[LDA] Ca₂InIrN (P4/mmm): electronic DOS in a window of about ±0.2 eV centered on the Fermi energy = 0.488 states/eV per atom
[LDA] NbReSSe₃ (P3m1): electronic DOS in a window of about ±0.2 eV centered on the Fermi energy = 0.750 states/eV per atom, largest on-site spin moment = 0.000 μ_B